We ran HSE06 on a Sr dopant on a Hf site complexed with a Ta dopant on a Hf site in ordered Hf0.5Zr0.5O2 (Pc) (polar orthorhombic phase, Hf and Zr in alternate (001) planes, charge -2, spin 1/2, about C1 symmetry) and found that its summed spin population Σρ(Hf) is 0.01 electrons, its summed spin population Σρ(O) is 0.23 electrons, its summed spin population Σρ(Sr) is 0.00 electrons, its summed spin population Σρ(Ta) is 0.69 electrons and its summed spin population Σρ(Zr) is 0.07 electrons. We ran PBEsol on HSE06 geometries on a Sr dopant on a Hf site in HfO2 (Pca21) (charge -1, spin 1/2, about C1 symmetry) (remark: this charge is never the stable one; the electron may be partly the host's own) and found that its summed spin population Σρ(Hf) is -0.01 electrons, its summed spin population Σρ(O) is 0.99 electrons and its summed spin population Σρ(Sr) is 0.02 electrons. When vanadium (V, which isn't a vacancy) on Hf's site in HfSiO4 (I41/amd) (charge 0, spin 1/2, about D2d symmetry) is calculated with PBEsol on HSE06 geometries, the summed spin population Σρ(Hf) is 0.00 electrons, the summed spin population Σρ(O) is 0.00 electrons, the summed spin population Σρ(Si) is 0.01 electrons and the summed spin population Σρ(V) is 0.99 electrons.